Computed values

1. loss of chlorine from SiCl2N(C(CH3)(NCH3))(CH3)* to form SiClN(C(CH3)(NCH3))(CH3)* and Cl* on the Si-terminated (111) facet of CoSi2: rev-vdW-DF2 Si-Cl distance in the transition state (breaking bond) 2.68 Å, magnitude of the transition state's imaginary frequency (rigid slab) 120 cm-1, net Bader charge on the adsorbate in the transition state -0.60 e, zero-point correction to the forward barrier -0.02 eV